Simulation summary

gaseous Zr(MeCp)2 (name: bis(methylcyclopentadienyl)zirconium) was studied in G0W0@ωB97X-D3(BJ)//ωB97X-D3(BJ) (remark: not checked against measurements), where its binding energy of occupied level 13 (counted from the highest, with levels of like energy grouped) equals 14.4 eV, its binding energy of occupied level 14 (counted from the highest, with levels of like energy grouped) equals 14.4 eV, its binding energy of occupied level 15 (counted from the highest, with levels of like energy grouped) equals 16.5 eV, its binding energy of occupied level 16 (counted from the highest, with levels of like energy grouped) equals 17.4 eV, its binding energy of occupied level 17 (counted from the highest, with levels of like energy grouped) equals 17.8 eV and its binding energy of occupied level 18 (counted from the highest, with levels of like energy grouped) equals 21.1 eV.
Within r2SCAN+rVV10, the tetragonal (P42/nmc) phase of ZrO$_{2}$ doped with Er on 6.25% of cation sites, with 1.56% of the O sites vacant for charge compensation (on a (001) polar-phase template at 0% epitaxial strain, in its own energetically favored orientation, one Zr$_{30}$Er$_{2}$O$_{63}$ quasirandom configuration) (remark: this method missed its lab check) is found to have an energy relative to the polar Pca21 film of 8.5 meV per formula unit.
Hf$_{0.5}$Zr$_{0.5}$O$_{2}$, polar orthorhombic phase (Pca21) (on a (101) polar-phase template at -1% epitaxial strain, in its own energetically favored orientation, one Hf$_{16}$Zr$_{16}$O$_{64}$ quasirandom configuration) was studied in HSE06 on r2SCAN+rVV10 geometries (remark: not checked against measurements), where its highest filled level relative to the polar Pca21 film's (aligned at the anions) equals 0.00 eV and its lowest empty level relative to the polar Pca21 film's (aligned at the anions) equals 0.00 eV.
diffusion of the Si vacancy along the coincidence interface of Si-terminated NiSi2(111) with O-terminated α-quartz SiO2(0001) (7:4 coincidence cell, rotation angle 19.1°, SiO$_{2}$ strained by 2.4% and 2.4%) was studied in DFT-r2SCAN (remark: this method missed its lab check; an idealized interface), where its migration barrier (along [-101]) equals 1.47 eV, its migration barrier (along [1-21]) equals 1.47 eV, its migration barrier in the easiest direction minus the bulk's equals 0.09 eV and its migration barrier in the easiest direction minus the bulk's, plus the segregation energy equals 0.60 eV.
Within TASK, interstitial O near the a-HfO$_{2}$/a-In$_{2}$O$_{3}$ interface (3.1 Å from interface 1 in a-HfO$_{2}$, bonded to 3 Hf for q = 0 and to 3 Hf for q = -2) (remark: one site in one model; a metastable level in HSE06; includes a wider rearrangement of the stack; the defect moves or rebonds away from this site; not converged with the cell's size; its depth differs with its charge; the same calculation in HSE06 missed its lab check) is found to have a transition level above valence band of amorphous In2O3 (0/-1) of 1.43 eV.
Interstitial F in Zn2SnO4 in P4122 was studied in r2SCAN with HSE06 band edges (remark: a lower state may be missing; the guest may have taken a host atom's site), where its highest stable charge equals 2 e.
Within LAK on r2SCAN geometries, P4̅m2 InAlP$_{2}$ with Te at 3.4×10²⁰ cm⁻³ on 1.56% of P sites (ordered alloy, periodic dopants in charge state q = 0, undoped lattice parameters from r2SCAN, w/o SOC) (remark: not checked against measurements) is found to have a shift of the valence band edge on doping (aligned at the host's cores) of -0.018 eV, a spectral weight kept by the valence band edge of 99 %, a share of the valence band edge on Te of 1.2 %, a shift of the conduction band edge on doping (aligned at the host's cores) of -0.039 eV, a spectral weight kept by the conduction band edge of 96 % and a share of the conduction band edge on Te of 1.3 %.
A complex of a gallium antisite on the arsenic site and a substitutional magnesium impurity at the gallium site ($\mathrm{Ga_{As}}$–$\mathrm{Mg_{Ga}}$) in As1 Ga1 (minimum-energy configuration at every charge state) was studied in DFT-HSE06, where its transition level above valence band (0/-1) equals 0.29 eV, its pressure coefficient of the transition level's height above the valence band (0/-1) equals -10 meV/GPa and its pressure coefficient of the transition level's depth below the conduction band (0/-1) equals 127 meV/GPa.
Within r2SCAN+rVV10, the reaction H(g) → H(surface) on initially bare Au(100), after adsorbing 11.9 H per nm² (1.34 nm² cell) (remark: this method missed its lab check) is found to have a mean reaction energy (from zero up to this coverage) of -2.28 eV.
An O atom (bonded to 2 Ga and 1 Zn; 2.54 Å from the defect) at interstitial H (charge -1; as H on metal; nearest metals Ga at 1.7 Å, Ga at 1.9 Å, Ga at 2.8 Å, Ga at 2.9 Å and In at 3.3 Å) in amorphous InGaZnO_x (In/Ga/Zn molar ratio 3/2/1) was studied in HSE06 on r2SCAN geometries (remark: such values missed their lab check; a learned potential made the glass; usually not the lowest form at this charge), where its quadrupole coupling C_Q of ¹⁷O equals 6.46 MHz.
Within r2SCAN ΔSCF, a metal with a share of the trapped electrons at an O vacancy (charge 0) in amorphous InGaZnO_x (In/Ga/Zn molar ratio 1/3/2) (remark: not checked against measurements; a learned potential made the glass; some sites include a lasting rearrangement of the glass) is found to have a core-level Zn 2p binding-energy shift (relative to its element's mean in the defect-free film, mean over 7 sites where that is Zn) of -0.01 eV, a core-level Zn 2p binding-energy shift (relative to its element's mean in the defect-free film, lowest of 7 sites where that is Zn) of -0.31 eV, a core-level Zn 2p binding-energy shift (relative to its element's mean in the defect-free film, highest of 7 sites where that is Zn) of 0.26 eV and a scatter (1σ) of the core-level Zn 2p binding-energy shift (over 7 sites where that is Zn) of 0.20 eV.
Within harmonic transition-state theory on optB88-vdW//rev-vdW-DF2, the reaction SiCl4* → SiCl3* + Cl* on Mo(111) (remark: the same calculation in rev-vdW-DF2 missed its lab check on barriers; it probably has a faster way to split; no saddle, as the path falls straight to the products; a reactant or product has no intact minimum; further bonds break past the saddle) is found to have a log10 of the backward rate constant in s⁻¹ (300 °C, per site at unit coverages) of -10.7.
Within DFT (LDA), a bilayer of GaSe-type Ga2SSe (S-Ga-Ga-Se from the bottom) on GaS in AbbA AccA stacking (stacking written from the bottom layer up, anion sites capitalized, lattice mismatch fully accommodated by strain) (remark: not checked against measurements) is found to have an energy relative to AbbA BaaB stacking of 53.63 meV per unit cell, an interlayer spacing between the facing atomic planes of 3.715 Å and an electrostatic potential step (vacuum above minus below) of 210.7 mV.
Within DFT-r2SCAN, an O vacancy with added 2 H near the interface of amorphous La2O3 on amorphous SiO2 (0.5 Å into the amorphous La2O3 from interface 1) (remark: one site in one model; a nearby site is lower; a lower state of another sort isn't counted; includes a wider rearrangement of the stack; a lower structure may be missing; not checked against measurements) is found to have a passivation reaction energy (negative if exothermic) exchanging atoms with H2 molecules (Fermi level at mid-gap of amorphous La2O3) of -1.28 eV.
The etch step NF3(g) → F (on 1 Ge) + NF2 (on 1 O) (NF3 breaking its N-F bond) on clean rutile-type GeO$_{2}$(110) (in-plane cell area of 1.07 nm²) was studied in transition-state theory on HSE06-D3(BJ)//r2SCAN+rVV10 (remark: not checked against measurements; sensitive to the slab's thickness), where its log10 of the rate of crossing the barrier in s⁻¹ (from the gas at 1 Torr, per free site, 25 °C) equals -8.4, its log10 of the rate of crossing the barrier in s⁻¹ (from the gas at 1 Torr, per free site, 250 °C) equals -4.3, its log10 of the rate of crossing the barrier in s⁻¹ (from the gas at 1 Torr, per free site, 600 °C) equals -1.9, its log10 of the rate constant of crossing the barrier in s⁻¹ (from the adsorbed state, 25 °C) equals -0.3 and its log10 of the rate constant of crossing the barrier in s⁻¹ (from the adsorbed state, 250 °C) equals 4.9.
Within r2SCAN-D4//ωB97X-D3(BJ), the gas-phase ion-pair formation e⁻ + PtCpMe3 → PtMe3⁺ + Cp⁻ + e⁻ (remark: not checked against measurements) is found to have a thermochemical threshold energy at 0 K of 7.82 eV.